First-principles data

At the r²SCAN ΔSCF level, an In atom (with a share of the trapped electrons; neighbours O at 2.11, 2.17, 2.28 and 2.58 Å; nearest metal In at 2.79 Å; 2.97 Å from the defect) at an O vacancy holding one H (charge -1; as H on metal; the missing O was bonded to 3 In and 1 Ga; nearest metals Ga at 1.6 Å, In at 2.3 Å, In at 2.6 Å, In at 3.0 Å and In at 3.6 Å) in amorphous In-Ga oxide (In:Ga = 3:1) (remark: not checked against measurements; a learned potential made the glass; it may ionize in a larger cell; metals trap two of the electrons, and in HSE06 such forms are almost never as stable as charge +1; without the cell's charged background, about 0.2 eV higher per unit of positive charge) shows a core-level In 3d binding-energy shift (relative to its element's mean in the defect-free film) of -0.54 eV.
According to optB88-vdW//rev-vdW-DF2, the reaction Al(N(CH3)2)(dmap)* → Al(dmap)* + N(CH3)2* on Al/Ni-terminated NiAl(110) (dmap: 1-dimethylamino-2-propoxide) (remark: this method puts whole depositions too far uphill) has a reaction energy (each species adsorbed separately) of 0.97 eV.
According to HSE06, an O vacancy with added H near the interface of amorphous SiO2 on amorphous InGaZnO4 (model 2) (1.8 Å into the amorphous SiO2 from interface 2) (remark: one site in one model; the passivant doesn't stay bonded at the defect; its depth differs with its charge; not checked against measurements) has a binding energy (positive if bound) relative to a free H atom (Fermi level at the VBM of amorphous InGaZnO4) of 4.79 eV and a binding energy (positive if bound) relative to a free H atom (Fermi level at mid-gap of amorphous InGaZnO4) of 3.48 eV.
At the HSEsol level, Ag_Ga in IGZO [#10] (ordered cations, ground-state configuration in each charge state) (remark: not checked against measurements) shows a relaxation volume (charge -1, Fermi level at the valence band top) of 8.0 Å³ and a relaxation volume (charge -1, Fermi level at the conduction band bottom) of 4.4 Å³.
At the ωB97M-V/SMD//B3LYP-D4 level, the aqueous cleavage of the Si-F bond of Si(OSiH3)2(OH)-F (a cluster model of fluorinated SiO2) by acid hydrolysis with H3O⁺ (3 further explicit waters, etchant at 1 mol/L, associative path) (remark: this method missed its lab check; probably too high, as the hydronium must stay beside the bond) shows a gas-phase electronic part of the Gibbs energy barrier at 25 °C of 7.8 kJ/mol, a continuum solvation part of the Gibbs energy barrier at 25 °C of 29.8 kJ/mol, a zero-point part of the Gibbs energy barrier at 25 °C of -0.3 kJ/mol, a thermal enthalpy part of the Gibbs energy barrier at 25 °C of -1.8 kJ/mol and an entropic (-TΔS) part of the Gibbs energy barrier at 25 °C of 56.0 kJ/mol.
At the RPBE//rev-vdW-DF2 level, the Al(C2H5)2 + TiCl4 → Al(C2H5)2Cl + TiCl3 reaction with all species adsorbed on Al-terminated Al3Ti(110) shows an activation barrier from the separately adsorbed reactants of 0.64 eV.
At the r²SCAN+rVV10 level, NF3/anatase-TiO2(101), clean surface (coverage 0.86 per nm², reacted: split into NO (with O from the surface, unbound) and 3 × F (on Ti), 3 F-N bonds opened) (remark: not checked against measurements; other products may be lower) shows a reactive adsorption energy from the gas (negative if exothermic) of -4.71 eV.
At the PBEsol level, the band of the umbrella of CH3 bonded to C (one mode per cell) at the reacting site after the step O-H* + Si(nPr)(OMe)3 → O-Si(nPr)(OMe)2* + MeOH on low-cristobalite SiO2(101) (single-silanol coverage: 4.9 nm⁻²) (A_cell = 1.6 nm²) (remark: not checked against measurements; the product may have lower forms; rough, from few k-points) shows an infrared intensity (per cell, summed over both in-plane directions) of 10 km/mol.
At the rev-vdW-DF2 level, Cu(111) slab with a CN adsorbate layer (lateral cell area: 0.9 nm²) shows a work function (8.9 per nm²) of 8.46 eV, a mean Bader charge per adsorbate (8.9 per nm²) of -0.47 e, a work function (10.0 per nm²) of 8.68 eV and a mean Bader charge per adsorbate (10.0 per nm²) of -0.46 e.
According to RPBE on rescaled r²SCAN geometries, a pair of H atoms occupying interstitial sites in ruthenium [#194] (96-atom host supercell, solutes separated by 2.71 Å, 2 host atoms adjacent to both, 6 ruthenium atoms around each hydrogen) (remark: not checked against measurements) has a binding energy (positive if they attract) of 0.000 eV.
At the RPBE on r²SCAN geometries level, Ag_Mo at the unstable stacking fault along the 1/2[11-1] slip path on (112) in molybdenum [#229] (remark: not checked against measurements) shows a segregation energy (on the site nearest the fault plane, negative if bound) of -0.898 eV.
At the transition-state theory on RPBE with r²SCAN+rVV10's prefactor level, a single W adatom at a close-packed step of Ag(100) (remark: the same calculation in r2SCAN+rVV10 missed its lab check on barriers; the adatom is metastable, as it's lower once it enters or rearranges the surface) shows a rate per path of hopping along the step's foot (25 °C) of 740000 s⁻¹, a rate per path of hopping along the step's foot (100 °C) of 1.5e+07 s⁻¹, a rate per path of hopping along the step's foot (250 °C) of 4.5e+08 s⁻¹ and a rate per path of hopping along the step's foot (400 °C) of 3e+09 s⁻¹.
At the scalar-relativistic ωB97M-V level, the isolated neutral Mn–Br diatomic system (lowest state identified, atoms colliding head-on, vs. initial relative kinetic energy) (remark: not checked against measurements) shows a distance of closest approach (at 1000 eV) of 0.561 Å and a distance of closest approach (at 3000 eV) of 0.390 Å.
At the r²SCAN on r²SCAN+rVV10 geometries level, a surface O atom (bonded to Zr, and to Hf of the adsorbate; 0.4 Å above the adsorbate-free surface's top heavy atom) beside the adsorbed product of the step O-H* + O-Hf(C5H5)(NMe2)2* → (O)2Hf(C5H5)(NMe2)* + HNMe2 (earlier: HfCp(NMe2)3 binds at O-H and loses NMe2 as HNMe2) on surface-hydroxylated m-ZrO2(-111) (4.5 OH_br/nm²) (surface concentration Γ = 0.75 nm⁻²) (remark: the product may have lower forms) shows a Bader charge of O (ground state) of -1.23 e and a Bader charge of O (with the core hole, counting its charge) of -0.75 e.
According to r²SCAN+rVV10, the etch step (*Si)3SiH + Cl2(g) → (*Si)2SiHCl + *SiCl (Cl2 breaking the Si-Si back bond) on Si(111) capped by a monolayer of H, one on each topmost Si (A = 1.15 nm² per surface cell) (remark: not checked against measurements; a ligand bridges two atoms, which the equation doesn't show; other bonds change too) has a reaction energy (from the separated reactants to the product) of -0.61 eV.
At the rev-vdW-DF2 on r²SCAN+rVV10 geometries level, a single Mo atom on unsupported pristine trigonal-prismatic (1H) monolayer WSe2 at 6% equibiaxial tensile strain (remark: the same calculation in r2SCAN+rVV10 missed its lab check) shows a binding energy (at its deepest site, against the free atom, positive if bound) of 4.78 eV.
At the B2GP-PLYP-D3(BJ)//ωB97X-D3(BJ) level, the gas-phase dissociative electron attachment e⁻ + BCl(OEt) → BCl + OEt⁻ (remark: not checked against measurements) shows a thermochemical threshold energy at 0 K of 2.65 eV.
According to r²SCAN ΔSCF on r²SCAN+rVV10 geometries, a C atom (bonded to H, N and C; one of 2 alike) of intact adsorbed pyridine on bare m-HfO2(-111) surface (surface concentration Γ = 0.76 nm⁻²) (remark: its lab check passed, but had no case like this) has a core-level C 1s binding energy (from the vacuum level of the adsorbate-free surface, calibrated to one measured line) of 291.43 eV.
At the B2GP-PLYP-D3(BJ)//ωB97X-D3(BJ) level, the gas-phase dissociative ionization e⁻ + AlMe(AsH3) → Al(AsH3)⁺ + CH3 + 2 e⁻ (remark: not checked against measurements) shows a thermochemical threshold energy at 0 K of 8.18 eV.
According to r²SCAN + T-matrix and Boltzmann transport, Nb_Zn in wurtzite zinc oxide (defects of charge +3 at 1 × 10²⁰ cm⁻³, no scattering by free electrons or holes) (remark: this method missed its lab check on dopants that give free carriers; the defect's scattering is probably a little low; the change in the bonds probably reaches beyond the atoms calculated) has a mean phonon-defect scattering rate from the force-constant change alone (1.5 THz) of 20 ns⁻¹, a mean phonon-defect scattering rate from the force-constant change alone (2 THz) of 63 ns⁻¹, a mean phonon-defect scattering rate from the force-constant change alone (3 THz) of 110 ns⁻¹ and a mean phonon-defect scattering rate from the force-constant change alone (4 THz) of 100 ns⁻¹.
According to RPBE//rev-vdW-DF2, the elementary step SiFI3* → SiFI2* + I* at the Ni/Si-terminated (111) surface of NiSi (remark: the reactant is unbound in this method, so this means little) has an activation barrier from the adsorbed reactant of 0.26 eV.
According to LAK on r²SCAN geometries, an O atom (bonded to 4 In; 3.57 Å from the defect) at interstitial H (charge -1; as a hydroxyl; nearest metals Zn at 2.4 Å, Zn at 2.4 Å, Zn at 2.5 Å, Ga at 2.8 Å and In at 3.0 Å) in In-Ga-Zn oxide (amorphous, 1:1:2 metal atomic ratio) (remark: such values missed their lab check; a learned potential made the glass; it may ionize in a larger cell; metals trap two of the electrons, and in HSE06 such forms are almost never as stable as charge +1; the sign means little, as η is near 1) has a quadrupole coupling C_Q of ¹⁷O of -1.75 MHz.
At the rev-vdW-DF2 level, P out-diffusion at the Al-terminated θ-CuAl2(001) surface (1.4 P atoms/nm², from its most stable site 2.15 to 4.3 Å deep to that on the surface) (remark: not checked against measurements; a whole plane shifted sideways, so it may depend on the slab's size; metastable, as a structure with a displaced host atom lies lower; only for the fall into a nearer minimum, so the whole way out may be far slower; the saddle leads to a state with a displaced host atom) shows a rate prefactor (300 °C) of 4.3e+12 s⁻¹.
According to PBEsol + Boltzmann transport with a constant mean free path, Li2CdGe [#225] (r2SCAN lattice parameters and atomic positions) (remark: not checked against measurements; the lattice has imaginary phonons at 295 K in one or more functionals) has a transverse orbital magnetoresistance Δρ/ρ (averaged over three axes, with field times mean free path at 100 T nm) of 1.3 %, a transverse orbital magnetoresistance Δρ/ρ (averaged over three axes, with field times mean free path at 1000 T nm) of 37 %, a longitudinal orbital magnetoresistance Δρ/ρ (averaged over three axes, with field times mean free path at 100 T nm) of 0.98 % and a longitudinal orbital magnetoresistance Δρ/ρ (averaged over three axes, with field times mean free path at 1000 T nm) of 17 %.
According to r2SCAN, an O atom (bonded to 2 In, 1 Ga and 1 Zn; 3.66 Å from the defect) at interstitial H (charge -1; as a hydroxyl; nearest metals Ga at 2.5 Å, In at 2.6 Å, In at 2.7 Å, Ga at 2.8 Å and In at 3.1 Å) in amorphous In-Ga-Zn oxide (In:Ga:Zn = 4:1:1) (remark: such values missed their lab check; a learned potential made the glass; metals trap two of the electrons, and in HSE06 such forms are almost never as stable as charge +1; includes a lasting rearrangement of the glass) has a quadrupole coupling C_Q of ¹⁷O of 2.94 MHz and a field-gradient asymmetry η of 0.81.
At the r²SCAN + T-matrix and Boltzmann transport level, interstitial Mo in C [Fd-3m] (neutral) (remark: this method missed its lab check; rough, as it's largely extrapolated to long waves) shows a lattice thermal conductivity at 300 K (1e21 defects/cm³) of 111 W/(m K).
At the ωB97M-V//ωB97X-D3(BJ) level, gaseous BFCl2 (name: dichlorofluoroborane) shows a Cl 3p share of the orbital emptied by vertical ionization of 98 % and a root-mean-square radius of the orbital emptied by vertical ionization of 1.9 Å.
According to r²SCAN + spin-orbit coupling, Hf3Al3C5 [P63/mmc] (r2SCAN structure) has a product ρλ of resistivity and mean free path (constant mean free path, along a) of 22.2 ×10⁻¹⁶ Ω m², a product ρλ of resistivity and mean free path (constant mean free path, along c) of 1670 ×10⁻¹⁶ Ω m² and a product ρλ of resistivity and mean free path (constant mean free path, from the conductivity's mean over directions) of 33.0 ×10⁻¹⁶ Ω m².
According to rev-vdW-DF2//r²SCAN+rVV10, the etch step (*Ge)SiHF2 + HF(g) → *GeH + SiHF3(g) (HF breaking the last Si-Ge back bond) on H-Ge(111) surface with each top Ge atom singly terminated (1.25 nm² slab model) (remark: not checked against measurements) has an adsorption energy before reaction (negative if bound) of -0.23 eV, a reaction energy (from the separated reactants to the separated products) of -1.13 eV, a reaction energy (from the separated reactants to the adsorbed products, before desorption) of -1.27 eV and a desorption energy of the gaseous product of 0.14 eV.
According to HSE06 on r²SCAN+rVV10 geometries, Sc substituting for Al at the 180° domain wall on (11-20) in wurtzite AlN (wall: armchair IDB, defect charge: 0, wall area per defect: 107 Å²) (remark: not checked against measurements) has a binding energy to the wall (positive if they attract) of 0.051 eV and a size of its energy difference between the two domains of 0.000 eV.
At the HSE06 on r²SCAN geometries level, the coherent twin boundary with (111) as the twin plane in zinc telluride [#216] (rotational twin, in-plane biaxial tension, ε = +2%) shows a step in an electron's potential energy across the fault (going towards the cation face) of -0.002 eV.
According to r2SCAN, Al on In's site next to Si on In's site in bixbyite In2O3 [Ia-3] (charge +1, on the In site with 6 O at 2.18 Å and the In site with 6 O at 2.13 to 2.23 Å) (remark: such values missed their lab check) has an initial-state O 1s binding-energy shift from the perfect crystal (one atom 1.4 Å from the defect's centre, the lower in value of 2 sorts there) of -0.48 eV, an initial-state O 1s binding-energy shift from the perfect crystal (one atom 1.4 Å from the defect's centre, the higher in value of 2 sorts there) of 0.05 eV, an initial-state O 1s binding-energy shift from the perfect crystal (one atom 2.5 Å from the defect's centre, the lower in value of 2 sorts there) of 0.25 eV, an initial-state O 1s binding-energy shift from the perfect crystal (one atom 2.5 Å from the defect's centre, the higher in value of 2 sorts there) of 0.72 eV, an initial-state O 1s binding-energy shift from the perfect crystal (one atom 2.6 Å from the defect's centre) of 0.44 eV and an initial-state O 1s binding-energy shift from the perfect crystal (one atom 2.7 Å from the defect's centre) of 0.01 eV.